DFT results

| compound | space group | system | theory | result | measured |
|---|---|---|---|---|---|
| tetragonal Mg3Au2Hg intermetallic | P4/mmm | - | DFT-r2SCAN | density 10.00 g/cm³; energy above competing phases -5 meV/atom; cohesive energy 2.56 eV/atom; states at Fermi level 0.26 per eV per atom | - |
| triclinic K2CuFe(CN)6 | P-1 | - | DFT-r2SCAN | density 2.35 g/cm³; energy above competing phases 157 meV/atom; cohesive energy 5.34 eV/atom | - |
| SmCuO2 | R-3m | - | r2SCAN+rVV10 | density 6.23 g/cm³; energy above competing phases 67 meV/atom | - |
| triclinic Sr2CmTaO6 | P1 | - | DFT-r2SCAN | density 7.94 g/cm³; energy above competing phases 25 meV/atom; cohesive energy 6.56 eV/atom | - |
| orthorhombic NiO2 (nickel oxide) | Pnnm | - | r2SCAN+U | density 5.67 g/cm³; states at Fermi level 0.50 per eV per atom | - |
| cubic Sc3CdN (scandium cadmium nitride) | Pm-3m | - | DFT-PBE | density 4.85 g/cm³; energy above competing phases -104 meV/atom; cohesive energy 4.66 eV/atom; states at Fermi level 0.35 per eV per atom | - |
| monoclinic Lu6O7S2 | Pm | - | DFT-PBE | density 8.79 g/cm³; energy above competing phases 64 meV/atom; cohesive energy 6.72 eV/atom | - |
| tetragonal Mg2CrPSe | P4/nmm | - | r2SCAN+rVV10 | density 3.94 g/cm³; energy above competing phases 57 meV/atom; cohesive energy 3.61 eV/atom | - |
| tetragonal CoTe2O5 | P-421m | - | r2SCAN+U | density 4.61 g/cm³ | - |
| tetragonal K2TlPaTe4 (potassium thallium protactinium telluride) | I-42m | - | r2SCAN+rVV10 | density 5.67 g/cm³; cohesive energy 3.47 eV/atom | - |
| CoCrBr4 | P21212 | - | r2SCAN+U+rVV10 | density 4.73 g/cm³; energy above competing phases 60 meV/atom | - |
| hexagonal AgF3 (silver fluoride) | P6322 | nonmagnetic calculation | DFT-r2SCAN | density 5.01 g/cm³; states at Fermi level 0.163 per eV per atom | - |
| trigonal MnTa2O6 (manganese tantalum oxide) | P-31m | - | DFT-PBE | density 7.69 g/cm³; energy above competing phases 53 meV/atom; cohesive energy 6.81 eV/atom | MnTa2O6 (manganotantalite, Pbcn): density = 8.003 g/cm³ (given as specific gravity) |
| monoclinic Na2MnFeO4 (sodium manganese iron oxide) | P2/c | - | DFT-r2SCAN | density 4.37 g/cm³; energy above competing phases 42 meV/atom; cohesive energy 4.57 eV/atom | - |
| pilsenite (Bi4Te3) | - | - | r2SCAN+rVV10 | density 8.35 g/cm³; energy above competing phases -8 meV/atom; cohesive energy 2.73 eV/atom; states at Fermi level 0.02 per eV per atom | density = 8.45 g/cm³ (pilsenite) |
| monoclinic S3O4F6 | C2 | - | r2SCAN+D4 | density 2.52 g/cm³; energy above competing phases 181 meV/atom | - |